Calculated properties

With GW (G0W0 from PBE), we obtain for CaBe2N2 in I4/mcm a calculated smallest direct gap of 3.794 eV.
Calculations on tetragonal SrTe<sub>2</sub> in I4/mcm with N12-SX yield a calculated smallest direct gap of 2.065 eV.
Calculations on a tetragonal O<sub>4</sub>SnZr(100) slab in I-4m2 (film thickness 9.9 Å) with HSE06 yield a calculated smallest direct gap of 4.189 eV.
With r²SCAN+D3(BJ), we obtain for the (100) surface of BeZnS2 in Pna21 (15.5 Å film) a calculated smallest direct gap of 3.778 eV.
With HSE06, we obtain for orthorhombic Cl<sub>2</sub>CuLi<sub>4</sub>N in Immm a calculated smallest direct gap of 2.479 eV.
With r²SCAN, we obtain for a trigonal HfO<sub>6</sub>Pt<sub>2</sub>(11-20) slab in P-31m (film thickness 10.4 Å) a calculated smallest direct gap of 0.471 eV.
With HISS, we obtain for a rhombohedral BInP<sub>2</sub>(11-20) slab in R3m (film thickness 9.1 Å) a calculated smallest direct gap of 1.610 eV.
Calculations on monoclinic AgBS<sub>2</sub> in P2<sub>1</sub> with LDA yield a calculated smallest direct gap of 1.273 eV.
Calculations on the (100) surface of RbKBi2O4 in C2 (9.8 Å film) with HISS+SOC yield a calculated smallest direct gap of 3.505 eV.
With HSE06, we obtain for monoclinic ordered Hg<sub>0.5</sub>Zn<sub>0.5</sub>Se in Cm a calculated smallest direct gap of 0.846 eV.
With r²SCAN+rVV10, we obtain for a sheet of SnHfSe3 in P21/m (2 layers) a calculated smallest direct gap of 0.517 eV.
With HSE06, we obtain for an atomically thin sheet of 2H-tungsten telluride (number of layers: 1) a calculated smallest direct gap of 1.463 eV.